Simulation summary

- tetragonal AlNi5As [P4/mmm]: DFT (LDA) electronic density of states near the Fermi level (within about 0.4 eV) 0.380 states/eV per atom
- cubic InNi4Tm [F-43m], neutral Tm vacancy, 24-atom cell: DFT-PBEsol (remark: doubtful) electronic density of states near the Fermi level (within about 0.4 eV) 1.829 states/eV per atom, M_tot per cell 5.645 μB
- monoclinic Pt2VMoSe8 [P2], neutral Pt vacancy (site 1 of 2), 24-atom cell: BEEF-vdW (remark: doubtful: the average over energy may be far from the value at the Fermi level itself, and can even change the other way) electronic density of states near the Fermi level (within about 0.4 eV) 0.358 states/eV per atom
- orthorhombic Pt2Ta [Immm], neutral H at an interstitial site, 27-atom cell: DFT-PBEsol electronic density of states near the Fermi level (within about 0.4 eV) 0.483 states/eV per atom
- orthorhombic YLa2SbP [Pmc2_1]: vdW-DF-cx electronic density of states near the Fermi level (within about 0.4 eV) 0.834 states/eV per atom
- cubic Bi4SnCd3Cu4 [P-43m]: MS-PBEl electronic density of states near the Fermi level (within about 0.4 eV) 0.344 states/eV per atom, mixing enthalpy with respect to F-43m CuSnBi and F-43m CuCdBi 8.373 meV per atom
- monoclinic Zr3Si2Ge [C2/c]: TPSS electronic density of states near the Fermi level (within about 0.4 eV) 0.356 states/eV per atom
- Sc5RuNi2 [I4/mcm]: hybrid DFT (HSE06) electronic density of states near the Fermi level (within about 0.4 eV) 0.619 states/eV per atom
- Zr2Ti4MoN7 [P-1], neutral N vacancy (next to 2 Mo and 4 Ti), 42-atom cell: DFT (LDA) electronic density of states near the Fermi level (within about 0.4 eV) 0.370 states/eV per atom
- awaruite (FeNi3), Ti-for-Ni substitution, 1 in 24: DFT (r2SCAN) (remark: doubtful) electronic density of states near the Fermi level (within about 0.4 eV) 0.649 states/eV per atom, spin polarization ratio near the Fermi energy -57.95 %, M_tot per cell 39.74 μB, largest single-site spin moment (m_max) 3.199 μB
- TiVMn2S8 [P-1]: rVV10 (remark: doubtful) electronic density of states near the Fermi level (within about 0.4 eV) 0.472 states/eV per atom, spin polarization ratio near the Fermi energy -44.47 %, largest single-site spin moment (m_max) 2.589 μB, mixing enthalpy with respect to C2/m TiMnS4 and C2/m VMnS4 6.058 meV per atom
- orthorhombic Ti3NbO8 [Pmm2]: TM electronic density of states near the Fermi level (within about 0.4 eV) 0.490 states/eV per atom